Computed values

Compound & Case & Theory & Remark & Result \\
\hline
InGaZnO4 (amorphous, quench rate = 270 K/ps) & Ga atom (bonded to 4 O at 1.78 to 1.87 Å), no defects, quench #7 & r²SCAN & such values missed their lab check; a learned potential made the glass & ⁷¹Ga C_Q 17.2 MHz; asymmetry parameter of the nuclear quadrupole interaction 0.82 \\
amorphous InGaZnO_x (In/Ga/Zn molar ratio 1/4/1) & Ga atom (bonded to 5 O; 3.21 Å from the defect) at an O vacancy holding one H (charge +1; as H on metal; the missing O was bonded to 3 Ga; nearest metals Ga at 1.8 Å, Ga at 2.3 Å, Ga at 2.8 Å, Ga at 3.0 Å and Ga at 3.1 Å) & r²SCAN & such values missed their lab check; a learned potential made the glass & ⁷¹Ga C_Q 7.3 MHz; asymmetry parameter of the nuclear quadrupole interaction 0.71 \\
amorphous Ga-Zn-O with Ga:Zn = 1:1 & Ga atom (bonded to 4 O; 3.78 Å from the defect) at an O vacancy holding one H (charge -1; as H on metal; the missing O was bonded to 2 Ga and 2 Zn; nearest metals Ga at 1.5 Å, Ga at 1.6 Å, Zn at 1.9 Å, Zn at 2.4 Å and Zn at 2.9 Å) & r²SCAN & such values missed their lab check; a learned potential made the glass; metals trap two of the electrons, and in HSE06 such forms are almost never as stable as charge +1 & ⁷¹Ga C_Q -15.4 MHz; asymmetry parameter of the nuclear quadrupole interaction 0.78 \\
amorphous InGaZnO_x (In/Ga/Zn molar ratio 2/1/1) & Ga atom (bonded to 4 O at 1.79 to 1.88 Å), no defects, quench #5 & HSE06 on r²SCAN geometries & such values missed their lab check; a learned potential made the glass & ⁷¹Ga C_Q -15.1 MHz \\
amorphous InGaZnO_x (In/Ga/Zn molar ratio 1/2/1) & Ga atom (bonded to 4 O; 3.39 Å from the defect) at an O vacancy holding one H (charge +1; as H on metal; the missing O was bonded to 3 Ga; nearest metals Ga at 1.9 Å, Ga at 2.3 Å, Ga at 2.3 Å, Zn at 2.5 Å and Ga at 3.4 Å) & HSE06 on r²SCAN geometries & such values missed their lab check; a learned potential made the glass & ⁷¹Ga C_Q 10.2 MHz \\
amorphous InGaZnO_x (In/Ga/Zn molar ratio 1/1/2) & Ga atom (bonded to 4 O; 3.65 Å from the defect) at an O vacancy holding one H (charge -1; as H on metal; the missing O was bonded to 2 Ga and 1 Zn; nearest metals In at 1.8 Å, Zn at 2.1 Å, Ga at 2.7 Å, In at 3.0 Å and Ga at 3.1 Å) & HSE06 on r²SCAN geometries & such values missed their lab check; a learned potential made the glass; it may ionize in a larger cell; metals trap two of the electrons, and in HSE06 such forms are almost never as stable as charge +1 & ⁷¹Ga C_Q -34.0 MHz \\
amorphous In-Ga-O with In:Ga = 1:1 & Ga atom (bonded to 4 O; 2.35 Å from the defect) at an O vacancy (charge +2; the missing O was bonded to 1 In and 2 Ga; nearest metals Ga at 2.3 Å, Ga at 2.3 Å, Ga at 2.6 Å, Ga at 2.8 Å and In at 3.1 Å) & LAK on r²SCAN geometries & such values missed their lab check; a learned potential made the glass & ⁷¹Ga C_Q 13.2 MHz \\
amorphous InGaZnO_x (In/Ga/Zn molar ratio 5/1/3) & Ga atom (bonded to 4 O at 1.83 to 1.90 Å), no defects, quench #2 & r²SCAN with semicore states & such values missed their lab check; a learned potential made the glass & ⁷¹Ga C_Q 18.6 MHz \\
amorphous InGaZnO_x (In/Ga/Zn molar ratio 2/1/2) & Ga atom (bonded to 4 O; 3.69 Å from the defect) at an O vacancy (charge +2; the missing O was bonded to 2 In, 1 Ga and 1 Zn; nearest metals Zn at 2.0 Å, Ga at 2.4 Å, In at 2.4 Å, In at 2.4 Å and Zn at 3.2 Å) & r²SCAN & such values missed their lab check; a learned potential made the glass; includes a lasting rearrangement of the glass & ⁷¹Ga C_Q 10.3 MHz; asymmetry parameter of the nuclear quadrupole interaction 0.11 \\
glassy Ga2O3 & Ga atom (bonded to 4 O; 3.50 Å from the defect) at an O vacancy (charge +2; the missing O was bonded to 3 Ga; nearest metals Ga at 2.3 Å, Ga at 2.4 Å, Ga at 2.7 Å, Ga at 3.0 Å and Ga at 3.3 Å) & HSE06 on r²SCAN geometries & such values missed their lab check; a learned potential made the glass & ⁷¹Ga C_Q 33.1 MHz \\
amorphous InGaZnO_x (In/Ga/Zn molar ratio 1/3/2) & Ga atom (with a share of the trapped electrons; neighbours O at 1.91, 1.92 and 1.95 Å; nearest metal Zn at 2.37 Å; 2.94 Å from the defect) at interstitial H (charge -1; as a hydroxyl; nearest metals Ga at 2.3 Å, Zn at 2.5 Å, Ga at 2.8 Å, Zn at 2.8 Å and Ga at 2.9 Å) & r²SCAN & such values missed their lab check; a learned potential made the glass; metals trap two of the electrons, and in HSE06 such forms are almost never as stable as charge +1 & ⁷¹Ga C_Q -26.2 MHz; asymmetry parameter of the nuclear quadrupole interaction 0.03 \\
amorphous In-Ga-O with In:Ga = 3:1 & Ga atom (bonded to 4 O; 3.44 Å from the defect) at interstitial H (charge +1; as a hydroxyl; nearest metals In at 2.4 Å, Ga at 2.6 Å, In at 2.7 Å, In at 2.9 Å and Ga at 3.2 Å) & r²SCAN & such values missed their lab check; a learned potential made the glass & ⁷¹Ga C_Q 17.6 MHz; asymmetry parameter of the nuclear quadrupole interaction 0.76 \\
amorphous In-Ga-Zn oxide (In:Ga:Zn = 2:2:1) & Ga atom (bonded to 4 O; 2.28 Å from the defect) at interstitial H (charge -1; as a hydroxyl; nearest metals Ga at 2.3 Å, Ga at 2.8 Å, In at 2.9 Å, Zn at 2.9 Å and In at 3.3 Å) & LAK on r²SCAN geometries & such values missed their lab check; a learned potential made the glass; metals trap two of the electrons, and in HSE06 such forms are almost never as stable as charge +1; includes a lasting rearrangement of the glass & ⁷¹Ga C_Q -15.4 MHz \\
amorphous In-Ga-Zn oxide (In:Ga:Zn = 2:1:3) & Ga atom (bonded to 4 O; 2.83 Å from the defect) at interstitial H (charge -1; as H on metal; nearest metals In at 1.7 Å, Ga at 2.6 Å, Zn at 2.7 Å, Ga at 2.8 Å and Zn at 3.1 Å) & r²SCAN & such values missed their lab check; a learned potential made the glass; usually not the lowest form at this charge; includes a lasting rearrangement of the glass & ⁷¹Ga C_Q 16.5 MHz; asymmetry parameter of the nuclear quadrupole interaction 0.66 \\
amorphous Ga-Zn-O with Ga:Zn = 2:1 & Ga atom (bonded to 4 O at 1.81 to 1.93 Å), no defects, quench #2 & HSE06 on r²SCAN geometries & such values missed their lab check; a learned potential made the glass & ⁷¹Ga C_Q 23.0 MHz \\
amorphous In-Ga-O with In:Ga = 1:5 & Ga atom (bonded to 5 O; 3.50 Å from the defect) at interstitial H (charge -1; as H on metal; nearest metals Ga at 1.7 Å, Ga at 1.8 Å, Ga at 2.3 Å, Ga at 2.8 Å and In at 3.3 Å) & LAK on r²SCAN geometries & such values missed their lab check; a learned potential made the glass; usually not the lowest form at this charge & ⁷¹Ga C_Q 8.2 MHz \\
amorphous Ga-Zn-O with Ga:Zn = 1:2 & Ga atom (with a share of the trapped electrons; neighbours O at 1.85, 1.91 and 1.99 Å; nearest metal Ga at 2.42 Å; 1.72 Å from the defect) at an O vacancy (charge 0; the missing O was bonded to 2 Ga and 2 Zn; nearest metals Ga at 1.6 Å, Ga at 1.7 Å, Zn at 2.6 Å, Zn at 2.8 Å and Zn at 3.3 Å) & HSE06 on r²SCAN geometries & such values missed their lab check; a learned potential made the glass; includes a lasting rearrangement of the glass & ⁷¹Ga C_Q -30.8 MHz; asymmetry parameter of the nuclear quadrupole interaction 0.45 \\
amorphous InGaZnO_x (In/Ga/Zn molar ratio 4/2/3) & Ga atom (neighbours O at 1.81, 1.83 and 1.85 Å; H at 1.64 Å; nearest metal Ga at 2.99 Å; 1.63 Å from the defect) at an O vacancy holding one H (charge +1; as H on metal; the missing O was bonded to 2 In and 1 Ga; nearest metals Ga at 1.6 Å, In at 2.1 Å, In at 2.9 Å, In at 3.1 Å and Ga at 3.2 Å) & HSE06 on r²SCAN geometries & such values missed their lab check; a learned potential made the glass & ⁷¹Ga C_Q 13.1 MHz; asymmetry parameter of the nuclear quadrupole interaction 0.28 \\
amorphous InGaZnO_x (In/Ga/Zn molar ratio 3/2/1) & Ga atom (bonded to 4 O; 3.83 Å from the defect) at an O vacancy holding two H (charge 0; as two H on metals; the missing O was bonded to 2 In and 1 Zn; nearest metals In at 2.0 Å, Zn at 2.3 Å, In at 2.4 Å, Ga at 2.8 Å and Ga at 3.4 Å) & r²SCAN & such values missed their lab check; a learned potential made the glass & ⁷¹Ga C_Q 28.3 MHz; asymmetry parameter of the nuclear quadrupole interaction 0.30 \\
amorphous InGaZnO_x (In/Ga/Zn molar ratio 1/3/6) & Ga atom (bonded to 4 O; 3.49 Å from the defect) at an O vacancy holding one H (charge +1; as H on metal; the missing O was bonded to 2 Ga and 2 Zn; nearest metals Ga at 1.8 Å, Ga at 2.3 Å, Zn at 2.3 Å, Zn at 2.5 Å and Zn at 3.2 Å) & LAK on r²SCAN geometries & such values missed their lab check; a learned potential made the glass & ⁷¹Ga C_Q -16.4 MHz \\
amorphous Ga-Zn oxide (Ga:Zn = 5:1) & Ga atom (bonded to 4 O; 3.56 Å from the defect) at an O vacancy (charge 0; the missing O was bonded to 3 Ga; nearest metals Ga at 1.5 Å, Ga at 1.9 Å, Ga at 2.5 Å, Ga at 3.1 Å and Ga at 3.5 Å) & r²SCAN & such values missed their lab check; a learned potential made the glass & ⁷¹Ga C_Q -16.8 MHz; asymmetry parameter of the nuclear quadrupole interaction 0.52 \\
amorphous In-Ga-O with In:Ga = 1:2 & Ga atom (bonded to 5 O at 1.89 to 2.06 Å), no defects, quench #1 & HSE06 on r²SCAN geometries & such values missed their lab check; a learned potential made the glass & ⁷¹Ga C_Q -21.2 MHz \\